Simulation summary

LaO19Ta7 (No. 1), temperature: 300 by r2SCAN -> c-axis phonon thermal conductivity κ_ph at T = 300 K (Boltzmann transport equation, r²SCAN meta-GGA) 2.44 W/m-K
BiISr2 (No. 227), temperature: 300 by r2SCAN+rVV10 -> c-axis phonon thermal conductivity κ_ph at T = 300 K (Boltzmann transport equation, r²SCAN meta-GGA) 0.91 W/m-K
BBeGaO4 (No. 146), temperature: 300 by r2SCAN -> c-axis phonon thermal conductivity κ_ph at T = 300 K (Boltzmann transport equation, r²SCAN meta-GGA) 28.71 W/m-K
MgO (Fm-3m), temperature: 300, grain: 2 by r2SCAN -> c-axis phonon thermal conductivity κ_ph at T = 300 K (Boltzmann transport equation, r²SCAN meta-GGA) 58.12 W/m-K [experiment: thermal conductivity = 38 W/(m K) (ceramic, 298 K)]
MgS5Zn4 (No. 82), temperature: 300 by r2SCAN+rVV10 -> c-axis phonon thermal conductivity κ_ph at T = 300 K (Boltzmann transport equation, r²SCAN meta-GGA) 20.46 W/m-K
MgAl2SiF12 (R-3), temperature: 300 by r2SCAN -> c-axis phonon thermal conductivity κ_ph at T = 300 K (Boltzmann transport equation, r²SCAN meta-GGA) 6.57 W/m-K
GeSi2As (P-3m1), temperature: 300 by r2SCAN+D4 -> c-axis phonon thermal conductivity κ_ph at T = 300 K (Boltzmann transport equation, r²SCAN meta-GGA) 3.12 W/m-K
BiCs4InTe3Zn (No. 28), temperature: 300 by r2SCAN -> c-axis phonon thermal conductivity κ_ph at T = 300 K (Boltzmann transport equation, r²SCAN meta-GGA) 0.30 W/m-K
Be4Te5Zn (No. 119), temperature: 300 by r2SCAN -> c-axis phonon thermal conductivity κ_ph at T = 300 K (Boltzmann transport equation, r²SCAN meta-GGA) 14.18 W/m-K
AlF6LiMg (No. 150), temperature: 300 by r2SCAN -> c-axis phonon thermal conductivity κ_ph at T = 300 K (Boltzmann transport equation, r²SCAN meta-GGA) 5.92 W/m-K
KBa2AlTe4 (Pnma), temperature: 300 by r2SCAN+rVV10 -> c-axis phonon thermal conductivity κ_ph at T = 300 K (Boltzmann transport equation, r²SCAN meta-GGA) 0.33 W/m-K
rock-salt CaS, temperature: 300 by r2SCAN -> c-axis phonon thermal conductivity κ_ph at T = 300 K (Boltzmann transport equation, r²SCAN meta-GGA) 27.10 W/m-K